compound & case & theory & remark & result \\
\hline
the reaction Ru(cyclo[CH2CHCHCHCHCH])(CO)3* → Ru(CO)3* + cyclo[CH2CHCHCHCHCH]* on Ru(0001) & - & harmonic transition-state theory on rev-vdW-DF2 & this method missed its lab check on barriers; the saddle is mainly another motion than the bond's breaking & log₁₀ of the forward rate constant kf (s⁻¹) at 200 °C 12.1; log₁₀ of the forward rate constant kf (s⁻¹) at 300 °C 12.3; log₁₀ of the forward rate constant kf (s⁻¹) at 400 °C 12.5; log10 of the reverse rate coefficient in s⁻¹ per surface site at 300 °C, for unit coverages of the reacting species 3.4 \\
reaction MoO2Cl2* + Si* → MoO2Cl* + SiCl* on Mo/Si-terminated tetragonal MoSi2(110) & - & harmonic transition-state theory on RPBE//rev-vdW-DF2 & - & lg(kf/s⁻¹) at 200 °C, site-normalised, unit coverages 5.9; lg(kf/s⁻¹) at 300 °C, site-normalised, unit coverages 7.3; lg(kf/s⁻¹) at 400 °C, site-normalised, unit coverages 8.2; log10 of the reverse rate coefficient in s⁻¹ per surface site at 300 °C, for unit coverages of the reacting species 6.8 \\
the reaction Mo(PhEt)2* + O* → Mo(cyclo[C(CHCH3)CHCHCHCHCH])(PhEt)* + OH* on Mo(110) & PhEt: ethylbenzene & harmonic transition-state theory on rev-vdW-DF2 & this method missed its lab check on barriers & lg(kf/s⁻¹) at 200 °C, site-normalised, unit coverages 0.2; lg(kf/s⁻¹) at 300 °C, site-normalised, unit coverages 2.4; lg(kf/s⁻¹) at 400 °C, site-normalised, unit coverages 4.0; log10 of the reverse rate coefficient in s⁻¹ per surface site at 300 °C, for unit coverages of the reacting species -19.2 \\
NH2NH(a) → NHNH(a) + H(a) on the Ir(211) facet & - & harmonic transition-state theory on r2SCAN+rVV10//rev-vdW-DF2 & the same calculation in rev-vdW-DF2 missed its lab check on barriers & log₁₀ of the forward rate constant kf (s⁻¹) at 200 °C 7.1; log₁₀ of the forward rate constant kf (s⁻¹) at 300 °C 8.3; log₁₀ of the forward rate constant kf (s⁻¹) at 400 °C 9.1; log10 of the reverse rate coefficient in s⁻¹ per surface site at 300 °C, for unit coverages of the reacting species 0.7 \\
the reaction SiCl2OH* → SiClOH* + Cl* on Si-terminated Mo3Si(110) & - & harmonic transition-state theory on rev-vdW-DF2 & this method missed its lab check on barriers & log₁₀ of the forward rate constant kf (s⁻¹) at 200 °C 9.2; log₁₀ of the forward rate constant kf (s⁻¹) at 300 °C 9.7; log₁₀ of the forward rate constant kf (s⁻¹) at 400 °C 10.1; log10 of the reverse rate coefficient in s⁻¹ per surface site at 300 °C, for unit coverages of the reacting species 11.4 \\
CH2CHCCH2(a) → CH2CCHCH(a) + H(a) on the Rh(111) facet & - & harmonic transition-state theory on optB88-vdW//rev-vdW-DF2 & the same calculation in rev-vdW-DF2 missed its lab check on barriers & log₁₀ of the forward rate constant kf (s⁻¹) at 200 °C 8.2; log₁₀ of the forward rate constant kf (s⁻¹) at 300 °C 9.0; log₁₀ of the forward rate constant kf (s⁻¹) at 400 °C 9.7; log10 of the reverse rate coefficient in s⁻¹ per surface site at 300 °C, for unit coverages of the reacting species 8.2 \\
*CH3CH(CH3)NCHC → *CH3C(CH3)NCHC + *H on CoSi2(111) (Si-terminated) & - & harmonic transition-state theory on r2SCAN+rVV10//rev-vdW-DF2 & the same calculation in rev-vdW-DF2 missed its lab check on barriers & log₁₀ of the forward rate constant kf (s⁻¹) at 200 °C 1.2; log₁₀ of the forward rate constant kf (s⁻¹) at 300 °C 3.2; log₁₀ of the forward rate constant kf (s⁻¹) at 400 °C 4.6; log10 of the reverse rate coefficient in s⁻¹ per surface site at 300 °C, for unit coverages of the reacting species 4.7 \\